[rev-vdW-DF2] WOF_ad on the Si termination of tetragonal WSi2(112) already bearing O adatoms at an areal density of 9.6 nm⁻², supercell area of 1.24 nm² (remark: the surface itself rearranges; the layer rearranges into a higher form than its reference, and a lower one may exist; the layer has a lower arrangement that the search missed; the search may have missed a lower arrangement of the layer; may include a further rebuilding of the surface): shortest adsorbate-surface W-W bond length = 2.47 Å, smallest bond length between W of the adsorbate and Si of the surface = 2.53 Å, smallest bond length between O of the adsorbate and Si of the surface = 1.73 Å, W–F bond length in the adsorbate = 1.90 Å, W–O bond length in the adsorbate = 1.86 Å